Relaxed structures from a DFT study of the aqueous equilibrium [Hg(SO4)(H2O)5] ⇌ [Hg(SO4)(OH)(H2O)2]⁻ + 2 H2O + H⁺; ligand, in any protonation state: sulfate

They can include metastable forms and fragments. Learned potentials proposed many of the starting structures.

A dissolved species (5 H, 1 Hg, 7 O and 1 S atoms, charge -1, singlet), relaxed in B3LYP-D4 in a continuum of water:
14
pbc="F F F"
Hg 1.238 -0.948 -0.286
O -0.085 -0.476 -1.805
S -1.31 0.477 -1.644
O -1.923 0.534 -2.967
O -0.801 1.789 -1.201
O -2.205 -0.114 -0.632
O 2.688 -1.506 0.999
O 1.242 1.637 0.609
O -0.872 -1.156 1.523
H -0.69 -0.449 2.161
H 2.834 -2.456 0.865
H 0.875 1.582 1.504
H -1.461 -0.744 0.848
H 0.469 1.83 0.028

A dissolved species (3 H, 1 Hg, 6 O and 1 S atoms, charge -1, singlet), relaxed in B3LYP-D4 in a continuum of water:
11
pbc="F F F"
Hg 1.292 0.615 0.437
O -0.095 -0.71 -2.269
S -0.315 -1.597 -1.123
O 0.83 -1.309 -0.082
O -0.171 -3.015 -1.442
O -1.593 -1.305 -0.445
O 1.842 2.453 1.003
O -1.409 1.108 0.864
H 2.785 2.546 0.791
H -1.631 0.242 0.45
H -1.534 0.97 1.815

A dissolved species (1 H, 1 Hg, 5 O and 1 S atoms, charge -1, singlet), relaxed in B3LYP-D4 in a continuum of water:
8
pbc="F F F"
Hg -0.534 0.52 1.228
O 0.498 0.948 -0.46
S 0.908 -0.241 -1.427
O 1.815 -1.112 -0.673
O 1.56 0.437 -2.548
O -0.331 -0.927 -1.807
O -1.482 0.186 2.945
H -2.433 0.189 2.742

A dissolved species (3 H, 1 Hg, 6 O and 1 S atoms, charge -1, singlet), relaxed in B3LYP-D4 in a continuum of water:
11
pbc="F F F"
Hg -1.428 0.523 -0.534
O 0.044 -0.294 -1.694
S 1.107 -1.273 -1.073
O 1.822 -1.813 -2.227
O 0.374 -2.286 -0.309
O 1.982 -0.463 -0.204
O -3.032 1.305 0.373
O 0.482 1.194 1.391
H -2.698 1.79 1.146
H 1.126 0.6 0.939
H 0.221 0.717 2.193

A dissolved species with 12 outer waters (29 H, 1 Hg, 19 O and 1 S atoms, charge -1, singlet), relaxed in B3LYP-D4 in a continuum of water:
50
pbc="F F F"
Hg 2.199 -0.284 1.401
O 2.329 0.21 -0.618
S 1.139 0.019 -1.582
O 1.714 -0.396 -2.867
O 0.458 1.323 -1.696
O 0.245 -1.009 -1.019
O 2.144 -1.11 3.272
O 0.012 1.249 1.993
O -0.303 -2.73 1.221
H -0.532 -2.134 1.965
H 2.229 -2.079 3.106
H -0.373 0.569 2.589
H -0.087 -2.138 0.475
H -0.668 1.425 1.299
O -1.756 1.735 -0.09
H -2.158 0.837 -0.185
H -0.978 1.682 -0.69
O 3.798 1.681 2.113
H 3.097 2.342 2.332
H 4.046 1.281 2.978
O 0.117 -2.021 -4.449
H 0.71 -1.496 -3.865
H -0.196 -2.751 -3.892
O 4.217 0.172 4.431
H 3.448 -0.369 4.107
H 3.91 0.583 5.253
O -2.556 -0.837 -0.685
H -1.616 -0.984 -0.918
H -3.018 -0.69 -1.541
O -3.824 -0.213 -3.072
H -3.168 -0.294 -3.819
H -4.637 -0.644 -3.376
O -1.037 2.204 -3.892
H -1.873 2.404 -3.411
H -0.435 1.896 -3.181
O 2.015 -3.744 2.331
H 1.757 -4.453 2.939
H 1.175 -3.464 1.889
O -3.383 2.461 -2.357
H -2.91 2.342 -1.506
H -3.675 1.552 -2.593
O -0.549 -1.01 3.469
H -0.949 -1.175 4.335
H 0.436 -1.076 3.592
O -1.915 -0.191 -4.971
H -1.215 -0.861 -4.791
H -1.535 0.665 -4.656
O 1.641 3.326 2.617
H 1.536 3.589 3.543
H 0.975 2.608 2.472

A dissolved species with 12 outer waters (25 H, 1 Hg, 17 O and 1 S atoms, charge -1, singlet), relaxed in B3LYP-D4 in a continuum of water:
44
pbc="F F F"
Hg 0.382 -0.577 2.14
O 0.551 -0.419 0.087
S 0.656 -1.659 -0.845
O 0.872 -2.833 -0.013
O 1.769 -1.373 -1.761
O -0.624 -1.724 -1.591
O 0.041 -0.651 4.112
H -0.905 -0.372 4.199
O -1.075 1.795 -0.335
H -1.418 1.632 -1.24
H -0.43 1.063 -0.227
O 2.603 2.599 -1.757
H 2.068 2.067 -2.392
H 1.944 3.08 -1.205
O -2.898 0.467 1.368
H -2.286 1.014 0.828
H -2.901 -0.411 0.919
O 0.375 -3.206 4.979
H 0.648 -3.138 5.906
H 0.248 -2.268 4.684
O 0.702 3.869 -0.17
H 0.333 4.664 -0.583
H -0.011 3.186 -0.242
O 3.657 0.38 -0.502
H 3.106 -0.296 -0.945
H 3.319 1.23 -0.879
O 2.964 0.015 2.12
H 3.217 0.202 1.178
H 3.081 0.857 2.587
O 1.243 0.856 -3.468
H 1.473 0.052 -2.958
H 0.269 0.916 -3.373
O -2.843 -1.988 0.084
H -2.104 -1.931 -0.562
H -3.633 -2.152 -0.452
O -1.515 0.674 -2.828
H -1.347 -0.212 -2.44
H -2.251 0.555 -3.447
O -2.577 0.238 4.067
H -3.225 -0.429 4.341
H -2.695 0.321 3.085
O -0.426 -2.331 -4.367
H -0.495 -2.153 -3.407
H 0.135 -1.613 -4.696
